DFT results

DFT-r2SCAN predicts that La3Ni4Ga7 intermetallic (space group C2/m) has a plasma frequency of 3.02 eV, a rms Fermi velocity of 3.38 ×10⁵ m/s, a resistivity times mean free path of 19.9 ×10⁻¹⁶ Ω m², a lowest plasma frequency of 2.23 eV, a highest plasma frequency of 3.54 eV and a resistivity times mean free path along best axis of 15.1 ×10⁻¹⁶ Ω m². r2SCAN+rVV10 predicts that Ba3Sc2Bi4 intermetallic (space group C2/m) has a plasma frequency of 0.49 eV, a rms Fermi velocity of 1.50 ×10⁵ m/s, a resistivity times mean free path of 375 ×10⁻¹⁶ Ω m², a lowest plasma frequency of 0.31 eV, a highest plasma frequency of 0.70 eV and a resistivity times mean free path along best axis of 212 ×10⁻¹⁶ Ω m². r2SCAN+U gives calcium lanthanum titanium oxide (Ca2LaTi2O7) (space group I4/mmm) a plasma frequency of 1.60 eV, a rms Fermi velocity of 3.85 ×10⁵ m/s, a resistivity times mean free path of 73.8 ×10⁻¹⁶ Ω m², a lowest plasma frequency of 0.01 eV, a highest plasma frequency of 1.97 eV and a resistivity times mean free path along best axis of 49.2 ×10⁻¹⁶ Ω m². DFT-r2SCAN predicts that YRh3Ga2 (space group P6/mmm) has a plasma frequency of 4.97 eV, a rms Fermi velocity of 5.74 ×10⁵ m/s, a resistivity times mean free path of 13.1 ×10⁻¹⁶ Ω m², a lowest plasma frequency of 2.80 eV, a highest plasma frequency of 7.65 eV and a resistivity times mean free path along best axis of 6.29 ×10⁻¹⁶ Ω m².